Calculated properties

PET-MAD (a learned potential) run on Si migration along CH2–Si⁴⁺–NH (CH2 and NH each substituting for O) at the Si(001)/SiO2 interface (model A, around site 19, Si–O–Si angles 144° and 155°) finished: E_f (relative to the atom in c-Si) = 3.30 eV, total-energy change for the migration step = 0.370 eV
BEEF-vdW (VASP, free layers: 2, k points: 12, layers: 4) run on oxygen on Al(111) at +0.5% strain finished: oxygen adsorption energy (θ = 1/4 ML) = -4.31 eV, adsorption energy E_ads of the O added between 1/4 and 1/2 ML = -4.67 eV, differential E_ad of O (θ from 1/2 to 1 ML) = -4.91 eV, change in work function at a coverage of 1/4 monolayer = 0.01 eV, surface-normal vibrational wavenumber of O at 1/4 ML = 366 1/cm
PET-MAD (a learned potential) run on B diffusion step along O-Si⁴⁺-O (site 13, θ(Si-O-Si) = 120°, 151°) in an amorphous SiO2 network with a V_O defect finished: total-energy change for the migration step = -0.181 eV, activation barrier E_a for the diffusion jump = 2.14 eV
PET-MAD (a learned potential) run on Ru (10-13) GB with C and O co-segregated to interstice 1 and the compressed substitutional site respectively finished: grain boundary segregation energy per defect = -0.726 eV, excess volume V_ex = 0.903 Å
r2SCAN (VASP, four layers) run on O/Re(1 ML)/Pt(111) (ε = +3%) finished: oxygen adsorption energy (θ = 1/4 ML) = -3.96 eV, change in work function at a coverage of 1/4 monolayer = -0.23 eV, surface-normal vibrational wavenumber of O at 1/4 ML = 473 1/cm
BEEF-vdW (VASP) run on O/Pt(111) finished: oxygen adsorption energy (θ = 1/4 ML) = -1.00 eV, adsorption energy E_ads of the O added between 1/4 and 1/2 ML = -0.476 eV, differential E_ad of O (θ from 1/2 to 1 ML) = 0.538 eV, change in work function at a coverage of 1/4 monolayer = 0.22 eV, surface-normal vibrational wavenumber of O at 1/4 ML = 432 1/cm
PET-MAD (a learned potential) run on Ir Σ27(115) grain boundary finished: GB energy = 1.48 J/m^2, excess volume V_ex = 0.279 Å
PET-MAD (a learned potential) run on Σ7(123) grain boundary in Mo (structure 2) with C at interstitial site 1 finished: grain boundary segregation energy per defect = -1.59 eV, GB energy = 1.48 J/m^2, excess volume V_ex = 0.344 Å